Computed values

Crystal, Case, Theory, Remark, Result
Si₃₀B₈O₇₂ model of borosilicate glass with four B for every 15 Si, one CO2 molecule, PBE0-D3(BJ) on r2SCAN+rVV10 geometries, not checked against measurements; the glass is a bond-switching model, "activation energy for permeation, from the gas phase to the top of the easiest path through the glass (median of 5 cells) 0.92 eV"
normal-density amorphous SiO₂ generated by bond switching, "one NO molecule, at one cell's bottleneck, in a ring of 9 Si and 9 O atoms, centred 2.1 Å from the nearest atom of the undisturbed glass, closest contact N to O 2.42 Å", PBE0-D3(BJ) on r2SCAN+rVV10 geometries, not checked against measurements; the glass is a bond-switching model; the search can miss sites where the gas takes an electron or reacts, "permeation barrier (highest point on the lowest-barrier path through the glass, relative to the free gas) 0.79 eV; bottleneck energy of the easiest diffusion path through the glass, relative to the most stable site 1.06 eV"
hydrogenated amorphous silicon carbide (SiC:H) with 42% H (modelled as Si40C44H60), "one CH4 molecule, at one cell's bottleneck, in a ring of 9 Si and 9 C atoms, centred 1.29 Å from the nearest atom of the undisturbed glass, closest contact H to H 1.69 Å", PBE0-D3(BJ) on r2SCAN+rVV10 geometries, not checked against measurements; the glass is a bond-switching model, "permeation barrier (highest point on the lowest-barrier path through the glass, relative to the free gas) 2.42 eV; bottleneck energy of the easiest diffusion path through the glass, relative to the most stable site 2.39 eV"
amorphous Al2SiO5, "one Kr atom, at one cell's bottleneck, in a ring of 4 Al, 2 Si and 6 O atoms, centred 1.93 Å from the nearest atom of the undisturbed glass, closest contact Kr to O 2.62 Å", rev-vdW-DF2 on r2SCAN+rVV10 geometries, "not checked against measurements; a learned potential made the glass; bonds of the glass change; one of the path's saddles is unconfirmed, so the barrier may be too low", "permeation barrier (highest point on the lowest-barrier path through the glass, relative to the free gas) 3.33 eV; bottleneck energy of the easiest diffusion path through the glass, relative to the most stable site 2.67 eV"